Relaxed structures from a DFT study of interstitial O at the P core of the 30° Shockley partial in InP (F-43m)

They can include metastable forms and reference structures, such as a clean host or a free molecule. Learned potentials proposed many of the starting structures, and made any amorphous part.

The defect in the perfect supercell (In288OP288), relaxed in r2SCAN:
577
Lattice="21.7031 -20.4618 0 21.7031 20.4618 0 0 0 16.707" pbc="T T T"
In 21.699 -20.46 0.001
P 21.701 -17.902 0.001
In 24.112 -17.051 0.003
P 16.883 -14.478 0
P 24.112 -14.494 0.003
In 19.296 -13.632 0.001
In 26.523 -13.644 0.004
P 12.058 -11.069 0.001
P 19.296 -11.076 0.001
P 26.522 -11.086 0.005
In 14.471 -10.222 0.001
In 21.708 -10.227 0.001
In 28.933 -10.236 0.007
P 14.471 -7.666 0.001
P 21.711 -7.67 0.001
P 28.942 -7.677 0.005
In 9.644 -6.816 0.001
In 16.884 -6.818 0.002
In 24.123 -6.818 0.002
In 31.36 -6.838 0.014
P 9.644 -4.259 0.001
P 16.884 -4.262 0.002
P 24.123 -4.26 0.001
In 4.818 -3.408 0
In 12.057 -3.412 0.002
In 19.297 -3.412 0.002
In 26.535 -3.408 0
In 33.749 -3.337 0.02
P 4.818 -0.852 0
P 12.057 -0.855 0.002
P 19.296 -0.855 0.002
P 26.531 -0.849 0
P 33.752 -0.785 0.005
In 7.231 -0.004 0.002
In 14.47 -0.008 0.002
In 21.707 0 0.001
In 28.941 0.007 0
In 36.174 0.037 0.004
P 14.47 2.548 0.004
P 7.23 2.552 0.002
P 21.706 2.557 0.001
P 28.938 2.566 0
P 36.173 2.59 0.001
In 9.644 3.397 0.004
In 16.884 3.395 0.003
In 24.116 3.412 0
In 31.342 3.44 0.005
In 38.588 3.428 0
P 9.643 5.953 0.004
P 16.886 5.951 0.007
P 24.115 5.97 0
P 31.345 5.994 0.001
In 12.059 6.792 0.009
In 19.293 6.814 0.003
In 26.525 6.826 -0.001
In 33.76 6.837 0.001
P 12.059 9.346 0.009
P 19.292 9.372 0.004
P 26.524 9.383 0
In 14.487 10.166 0.034
In 21.702 10.231 0.001
In 28.934 10.241 0
P 21.702 12.789 0.004
P 28.934 12.797 0.001
In 24.112 13.643 0.001
P 24.11 16.201 0
In 19.288 17.053 0.002
P 14.504 12.729 0.067
In 20.496 -17.048 2.089
P 20.497 -14.491 2.09
P 27.731 -14.496 2.091
In 15.675 -13.631 2.09
In 22.908 -13.64 2.091
P 15.676 -11.075 2.089
P 22.909 -11.082 2.091
P 30.143 -11.09 2.092
In 10.85 -10.221 2.089
In 18.089 -10.227 2.09
In 25.32 -10.231 2.092
P 10.851 -7.665 2.089
P 18.091 -7.67 2.09
P 25.324 -7.673 2.092
P 32.553 -7.688 2.105
In 13.264 -6.817 2.09
In 20.504 -6.821 2.09
In 27.735 -6.821 2.091
In 34.95 -6.817 2.108
P 6.025 -4.257 2.089
P 13.264 -4.261 2.09
P 20.504 -4.264 2.089
P 27.737 -4.263 2.09
P 34.96 -4.258 2.084
In 8.437 -3.409 2.089
In 15.677 -3.413 2.09
In 22.916 -3.41 2.089
In 30.151 -3.417 2.083
In 37.373 -3.407 2.085
P 1.203 -0.85 2.089
P 8.438 -0.852 2.09
P 15.677 -0.856 2.091
P 22.913 -0.853 2.088
P 30.147 -0.854 2.085
P 37.374 -0.847 2.084
In 3.614 0.002 2.089
In 10.851 -0.005 2.091
In 18.09 -0.007 2.09
In 25.324 0.002 2.087
In 32.546 0.036 2.096
In 39.786 0.004 2.087
P 18.09 2.55 2.092
P 3.616 2.559 2.09
P 10.851 2.551 2.092
P 25.322 2.56 2.087
P 32.548 2.589 2.092
P 39.787 2.563 2.087
In 6.027 3.409 2.09
In 13.265 3.396 2.094
In 20.499 3.408 2.089
In 27.731 3.416 2.087
In 34.964 3.429 2.091
P 13.266 5.951 2.098
P 20.499 5.965 2.091
P 27.731 5.975 2.087
P 34.965 5.985 2.09
In 8.44 6.814 2.09
In 15.682 6.791 2.101
In 22.909 6.822 2.088
In 30.138 6.838 2.089
P 15.69 9.345 2.117
P 22.907 9.38 2.09
P 30.14 9.393 2.089
In 10.854 10.215 2.093
In 18.091 10.23 2.092
In 25.318 10.235 2.088
P 18.085 12.79 2.093
P 25.318 12.793 2.09
In 20.497 13.644 2.092
In 27.728 13.649 2.088
P 20.496 16.202 2.091
In 22.907 17.054 2.09
In 21.7 -20.459 4.177
P 21.702 -17.901 4.177
In 24.113 -17.049 4.178
P 16.88 -14.488 4.177
P 24.115 -14.492 4.178
In 19.292 -13.638 4.178
In 26.527 -13.64 4.179
P 12.056 -11.072 4.177
P 19.293 -11.081 4.178
P 26.528 -11.083 4.179
In 14.47 -10.225 4.178
In 21.705 -10.23 4.179
In 28.94 -10.231 4.181
P 14.471 -7.669 4.178
P 21.708 -7.673 4.179
P 28.94 -7.674 4.182
In 9.645 -6.813 4.177
In 16.884 -6.821 4.178
In 24.119 -6.82 4.18
In 31.35 -6.82 4.191
P 9.645 -4.257 4.178
P 16.885 -4.264 4.178
P 24.12 -4.262 4.179
P 31.352 -4.262 4.179
P 38.579 -4.257 4.177
In 4.82 -3.406 4.178
In 12.058 -3.41 4.178
In 19.297 -3.416 4.177
In 26.532 -3.41 4.178
In 33.762 -3.408 4.179
P 12.058 -0.853 4.179
P 19.297 -0.86 4.176
P 26.528 -0.851 4.176
P 4.82 -0.849 4.178
P 33.759 -0.846 4.168
P 40.991 -0.848 4.176
In 7.232 0.001 4.178
In 14.471 -0.007 4.18
In 21.706 -0.002 4.176
In 28.939 0.002 4.172
In 36.17 0.006 4.174
P 14.473 2.55 4.182
P 7.234 2.559 4.179
P 21.706 2.555 4.176
P 28.936 2.561 4.174
P 36.169 2.565 4.175
In 9.646 3.408 4.179
In 16.885 3.398 4.182
In 24.115 3.412 4.175
In 31.342 3.431 4.178
In 38.581 3.416 4.176
P 9.647 5.966 4.18
P 16.888 5.955 4.188
P 24.115 5.97 4.175
P 31.344 5.987 4.177
In 12.06 6.814 4.182
In 19.295 6.819 4.179
In 26.524 6.827 4.174
In 33.758 6.833 4.178
P 12.06 9.373 4.184
P 19.294 9.378 4.181
P 26.524 9.384 4.175
In 14.469 10.231 4.184
In 21.704 10.233 4.179
In 28.932 10.247 4.173
P 14.468 12.791 4.188
P 21.701 12.791 4.181
P 28.934 12.802 4.176
In 16.879 13.647 4.182
In 24.112 13.645 4.178
P 24.112 16.203 4.178
In 19.288 17.056 4.178
In 20.496 -17.048 6.265
P 20.498 -14.491 6.266
P 27.733 -14.493 6.267
In 15.674 -13.636 6.265
In 22.91 -13.639 6.266
P 15.675 -11.078 6.266
P 22.912 -11.082 6.267
P 30.146 -11.084 6.269
In 10.85 -10.219 6.263
In 18.088 -10.229 6.266
In 25.324 -10.23 6.268
P 10.851 -7.663 6.265
P 18.09 -7.672 6.267
P 25.325 -7.672 6.269
P 32.56 -7.673 6.277
In 13.264 -6.817 6.265
In 20.503 -6.821 6.268
In 27.737 -6.819 6.272
In 34.971 -6.817 6.285
P 6.026 -4.256 6.266
P 13.265 -4.261 6.266
P 20.503 -4.265 6.267
P 27.737 -4.261 6.268
P 34.966 -4.258 6.27
In 8.438 -3.406 6.266
In 15.678 -3.414 6.266
In 22.914 -3.411 6.267
In 30.148 -3.407 6.269
In 37.377 -3.405 6.27
P 15.679 -0.859 6.266
P 22.911 -0.853 6.265
P 1.203 -0.85 6.265
P 8.439 -0.85 6.266
P 30.144 -0.848 6.262
P 37.374 -0.846 6.265
In 3.614 0.003 6.266
In 10.852 -0.001 6.267
In 18.093 -0.013 6.265
In 25.32 0.002 6.263
In 32.554 0.008 6.254
In 39.786 0.005 6.265
P 18.096 2.542 6.263
P 3.616 2.56 6.266
P 10.853 2.557 6.267
P 25.318 2.56 6.263
P 32.551 2.569 6.259
P 39.787 2.563 6.265
In 6.028 3.412 6.267
In 13.266 3.405 6.268
In 20.502 3.407 6.265
In 27.727 3.416 6.26
In 34.963 3.419 6.263
P 13.266 5.963 6.269
P 20.503 5.965 6.265
P 27.729 5.975 6.262
P 34.964 5.977 6.263
In 8.442 6.82 6.268
In 15.675 6.819 6.268
In 22.912 6.822 6.265
In 30.133 6.848 6.255
P 15.675 9.38 6.271
P 22.911 9.379 6.265
P 30.138 9.401 6.261
In 10.854 10.23 6.272
In 18.086 10.234 6.268
In 25.321 10.236 6.265
P 18.081 12.792 6.271
P 25.319 12.793 6.266
In 20.493 13.645 6.268
In 27.729 13.65 6.266
P 20.492 16.203 6.268
In 22.904 17.055 6.266
P 33.756 -0.841 8.344
In 28.932 0.007 8.347
P 28.934 2.567 8.347
In 16.888 3.388 8.347
In 31.331 3.457 8.324
P 16.894 5.941 8.338
P 31.34 6.006 8.34
In 33.759 6.838 8.348
In 21.7 -20.459 8.354
P 21.702 -17.901 8.353
In 24.114 -17.049 8.354
P 16.881 -14.487 8.353
P 24.116 -14.491 8.354
In 19.293 -13.637 8.354
In 26.527 -13.639 8.355
P 12.057 -11.068 8.351
P 19.294 -11.08 8.354
P 26.53 -11.081 8.357
In 14.47 -10.222 8.352
In 21.706 -10.229 8.355
In 28.942 -10.229 8.358
P 14.471 -7.666 8.354
P 21.71 -7.671 8.356
P 28.944 -7.671 8.361
In 9.645 -6.815 8.354
In 16.884 -6.819 8.355
In 24.123 -6.819 8.359
In 31.355 -6.816 8.364
P 9.645 -4.259 8.354
P 16.885 -4.263 8.355
P 24.12 -4.261 8.356
P 31.353 -4.258 8.359
P 38.577 -4.257 8.362
In 4.819 -3.406 8.354
In 12.058 -3.411 8.354
In 19.297 -3.414 8.356
In 26.531 -3.408 8.355
In 33.767 -3.407 8.362
P 12.058 -0.855 8.354
P 19.297 -0.857 8.355
P 4.82 -0.849 8.354
P 26.524 -0.849 8.351
P 40.991 -0.848 8.354
In 7.232 0.002 8.354
In 14.471 -0.009 8.353
In 21.707 -0.001 8.354
In 36.168 0.01 8.353
P 14.473 2.547 8.352
P 7.234 2.559 8.355
P 21.706 2.556 8.354
P 36.17 2.568 8.351
In 9.646 3.409 8.355
In 24.116 3.412 8.353
In 38.583 3.417 8.353
P 9.648 5.967 8.357
P 24.115 5.97 8.354
In 12.06 6.816 8.357
In 19.297 6.817 8.352
In 26.525 6.826 8.352
P 12.06 9.375 8.36
P 19.297 9.375 8.351
P 26.525 9.384 8.353
In 14.467 10.24 8.357
In 21.706 10.232 8.352
In 28.933 10.243 8.353
P 14.46 12.802 8.386
P 21.702 12.79 8.354
P 28.935 12.799 8.354
In 16.874 13.645 8.361
In 24.112 13.645 8.354
P 24.111 16.202 8.354
In 19.286 17.055 8.357
In 20.498 -17.047 10.442
P 20.499 -14.489 10.442
P 27.731 -14.494 10.443
In 15.678 -13.625 10.439
In 22.91 -13.638 10.442
P 15.678 -11.07 10.441
P 22.912 -11.08 10.443
P 30.146 -11.086 10.447
In 10.851 -10.22 10.441
In 18.091 -10.224 10.442
In 25.323 -10.227 10.444
P 10.851 -7.664 10.442
P 18.092 -7.668 10.443
P 25.332 -7.67 10.447
In 13.264 -6.817 10.442
In 20.504 -6.819 10.444
P 6.025 -4.259 10.442
P 13.264 -4.26 10.442
P 20.504 -4.262 10.444
P 27.737 -4.258 10.445
In 8.437 -3.41 10.442
In 15.678 -3.413 10.443
In 22.916 -3.409 10.445
P 1.202 -0.851 10.442
P 8.437 -0.854 10.442
P 15.677 -0.856 10.443
P 22.913 -0.851 10.443
P 30.14 -0.842 10.433
P 37.375 -0.842 10.443
In 3.613 0.002 10.442
In 10.85 -0.008 10.442
In 18.09 -0.007 10.443
In 25.324 0.003 10.443
In 39.788 0.007 10.443
In 32.516 0.099 10.373
P 10.85 2.548 10.441
P 18.09 2.549 10.442
P 3.615 2.559 10.442
P 25.322 2.561 10.441
P 32.538 2.639 10.411
P 39.789 2.566 10.442
In 6.027 3.41 10.443
In 13.263 3.391 10.44
In 20.5 3.407 10.442
In 27.732 3.418 10.438
In 34.966 3.44 10.432
P 13.266 5.946 10.438
P 20.499 5.965 10.442
P 27.731 5.976 10.44
P 34.967 5.995 10.437
In 8.44 6.818 10.445
In 15.687 6.768 10.424
In 22.909 6.822 10.442
In 30.139 6.838 10.438
P 15.702 9.315 10.398
P 22.908 9.379 10.442
P 30.14 9.394 10.441
In 18.092 10.226 10.44
In 25.319 10.234 10.442
P 18.085 12.785 10.445
P 25.318 12.792 10.442
In 20.494 13.641 10.442
In 27.728 13.647 10.442
P 20.493 16.199 10.443
In 22.904 17.053 10.443
P 32.56 -7.681 10.452
In 27.746 -6.818 10.455
In 34.956 -6.807 10.497
P 34.953 -4.239 10.47
In 30.149 -3.407 10.451
In 37.369 -3.403 10.453
In 10.857 10.22 10.453
In 33.705 -3.16 12.435
P 21.702 -17.903 12.53
In 24.113 -17.05 12.53
P 16.887 -14.469 12.529
P 24.115 -14.491 12.53
In 19.3 -13.628 12.53
In 26.526 -13.639 12.53
P 12.058 -11.068 12.53
P 19.298 -11.072 12.531
P 26.529 -11.079 12.531
In 14.471 -10.222 12.53
In 21.71 -10.224 12.532
In 28.94 -10.22 12.53
P 14.471 -7.666 12.531
P 21.712 -7.668 12.532
P 28.97 -7.659 12.539
In 9.644 -6.816 12.531
In 16.885 -6.818 12.532
In 24.124 -6.817 12.533
In 31.4 -6.807 12.55
P 9.644 -4.26 12.531
P 16.884 -4.261 12.532
P 24.123 -4.259 12.533
P 38.571 -4.274 12.54
P 31.38 -4.238 12.534
In 4.818 -3.41 12.531
In 12.057 -3.412 12.531
In 19.297 -3.412 12.532
In 26.535 -3.406 12.534
P 4.817 -0.853 12.531
P 12.057 -0.856 12.531
P 19.297 -0.855 12.532
P 40.989 -0.854 12.531
P 26.532 -0.847 12.53
P 33.727 -0.644 12.471
In 7.23 -0.006 12.531
In 14.47 -0.008 12.531
In 21.707 0 12.531
In 28.943 0.01 12.527
In 43.401 0 12.529
In 36.184 0.059 12.518
P 7.228 2.55 12.531
P 14.47 2.548 12.531
P 21.706 2.557 12.531
P 28.938 2.568 12.528
P 36.179 2.609 12.524
In 9.642 3.393 12.53
In 16.884 3.395 12.532
In 24.116 3.412 12.53
In 31.342 3.441 12.524
In 38.594 3.439 12.528
P 9.639 5.947 12.531
P 16.884 5.951 12.531
P 24.115 5.97 12.53
P 31.345 5.995 12.528
In 12.054 6.784 12.527
In 19.292 6.814 12.53
In 26.525 6.826 12.53
In 33.76 6.838 12.528
P 12.057 9.335 12.532
P 19.292 9.372 12.531
P 26.525 9.383 12.53
In 14.5 10.105 12.484
In 21.702 10.23 12.531
In 28.934 10.241 12.53
P 14.521 12.639 12.477
P 21.701 12.788 12.53
P 28.935 12.797 12.53
In 16.881 13.624 12.545
In 24.112 13.642 12.53
P 24.11 16.2 12.531
In 19.279 17.045 12.531
O 34.687 -5.402 14.108
P 34.917 -3.897 14.529
In 20.508 -17.035 14.619
P 20.504 -14.48 14.619
P 27.709 -14.518 14.621
In 15.678 -13.626 14.619
In 22.915 -13.633 14.62
P 15.678 -11.07 14.619
P 22.915 -11.077 14.62
P 30.09 -11.145 14.621
In 10.851 -10.221 14.619
In 18.091 -10.224 14.62
In 25.326 -10.226 14.62
P 32.481 -7.819 14.639
P 10.851 -7.665 14.619
P 18.092 -7.667 14.62
P 25.332 -7.668 14.621
In 34.965 -7.368 14.618
In 13.264 -6.817 14.62
In 20.504 -6.818 14.62
In 27.745 -6.816 14.619
P 6.025 -4.259 14.619
P 13.264 -4.261 14.62
P 20.504 -4.261 14.62
P 27.746 -4.257 14.621
In 8.437 -3.41 14.62
In 15.677 -3.413 14.62
In 22.915 -3.408 14.62
In 30.16 -3.403 14.619
In 37.402 -3.332 14.618
P 1.198 -0.855 14.619
P 8.437 -0.854 14.62
P 15.677 -0.856 14.62
P 22.914 -0.851 14.62
P 30.148 -0.842 14.618
P 37.389 -0.781 14.614
In 3.609 -0.006 14.619
In 10.85 -0.007 14.62
In 18.09 -0.007 14.62
In 25.325 0.003 14.618
In 39.804 0.036 14.617
In 32.54 0.059 14.621
P 3.605 2.55 14.62
P 10.85 2.549 14.62
P 18.09 2.549 14.621
P 25.323 2.561 14.618
P 32.547 2.609 14.62
P 39.799 2.589 14.617
In 6.016 3.391 14.62
In 13.263 3.394 14.621
In 20.499 3.408 14.62
In 27.733 3.417 14.618
In 34.967 3.438 14.617
P 13.263 5.949 14.622
P 20.498 5.966 14.62
P 27.732 5.975 14.618
P 34.967 5.993 14.618
In 8.417 6.77 14.621
In 15.679 6.791 14.625
In 22.908 6.821 14.619
In 30.139 6.838 14.618
P 15.678 9.345 14.626
P 22.908 9.379 14.62
P 30.141 9.393 14.618
In 10.794 10.108 14.624
In 18.084 10.214 14.621
In 25.318 10.234 14.619
P 18.094 12.774 14.623
P 25.317 12.791 14.619
In 20.501 13.641 14.621
In 27.728 13.646 14.619
P 20.491 16.198 14.619
In 22.902 17.05 14.619
P 31.363 -4.274 16.705
P 38.579 -4.257 16.7
P 40.991 -0.848 16.705
In 16.898 13.646 16.701
